1. Zr2VAl3 [R-3m], under uniaxial strain of -1.2% in the [0001] direction: GGA-PBEsol density of states N(E) averaged over approximately E_F ± 0.2 eV 1.014 states/eV per atom, highest spin moment of any atom 0.000 μ_B, strain energy 1.643 meV atom⁻¹, σ (uniaxial, tension positive) -2.501 GPa, electron spin polarization in an energy window around E_F -2.60 %